Si(100)-p(2×2) + 1.7 Cl/nm², adsorbed on the bare buckled-dimer surface, removal of one surface atom as SiCl(g), 1.18 nm² cell; rev-vdW-DF2//r²SCAN+rVV10 (remark: not checked against measurements; an upper bound); energy cost of removal at the easiest site found, with any ligands abstracted from the surface 5.56 eV
initially bare Al(110), after adsorbing 17.8 S per nm², removal of one surface atom as Al(g), 0.90 nm² cell; RPBE//r²SCAN+rVV10 (remark: not checked against measurements; a rebuilt layer, which a real surface needn't reach; an upper bound); energy cost of removal at the easiest site found, with any ligands abstracted from the surface 3.82 eV